Computed values

## low-density amorphous structure of InGaZnO4 at 5.53 grams per cubic centimetre, O atom (bonded to 1 In, 1 Ga and 2 Zn; 2.87 Å from the defect) at interstitial H (charge +1; as a hydroxyl; nearest metals In at 2.5 Å, Zn at 2.6 Å, Zn at 2.8 Å, Ga at 2.9 Å and Zn at 3.2 Å)
LAK on r²SCAN geometries results
remark: such values missed their lab check; a learned potential made the glass
¹⁷O C_Q: 1.83 MHz

## amorphous oxide with a metal composition of In:Ga:Zn = 3:1:2, O atom (bonded to 1 In and 2 Zn; 3.93 Å from the defect) at an O vacancy holding two H (charge 0; as two H on metals; the missing O was bonded to 4 In; nearest metals In at 1.9 Å, In at 2.2 Å, In at 2.4 Å, In at 2.4 Å and Ga at 3.4 Å)
HSE06 on r²SCAN geometries results
remark: such values missed their lab check; a learned potential made the glass
¹⁷O C_Q: 4.47 MHz

## amorphous Ga-Zn oxide (Ga:Zn = 1:1), O atom (bonded to 1 Ga and 3 Zn at 1.89 to 2.05 Å), defect-free, quenched sample 1
r²SCAN with semicore states results
remark: such values missed their lab check; a learned potential made the glass
¹⁷O C_Q: 2.49 MHz

## amorphous oxide with a metal composition of In:Ga:Zn = 1:3:2, O atom (bonded to 1 In and 2 Ga; 3.93 Å from the defect) at interstitial H (charge -1; as a hydroxyl; nearest metals Zn at 2.4 Å, In at 2.7 Å, In at 2.8 Å, Ga at 2.8 Å and Ga at 3.0 Å)
HSE06 on r²SCAN geometries results
remark: such values missed their lab check; a learned potential made the glass; it may ionize in a larger cell; metals trap two of the electrons, and in HSE06 such forms are almost never as stable as charge +1
¹⁷O C_Q: 4.32 MHz

## amorphous oxide with a metal composition of In:Ga:Zn = 4:2:3, O atom (bonded to 2 Ga and 1 Zn; to 1 In, 2 Ga and 1 Zn without the defect; 2.89 Å from the defect) at interstitial H (charge +1; as a hydroxyl; nearest metals Zn at 2.3 Å, In at 2.4 Å, Ga at 2.5 Å, Zn at 2.7 Å and In at 3.0 Å)
r2SCAN meta-GGA results
remark: such values missed their lab check; a learned potential made the glass; includes a lasting rearrangement of the glass
¹⁷O C_Q: 3.15 MHz
asymmetry parameter of the nuclear quadrupole interaction: 0.51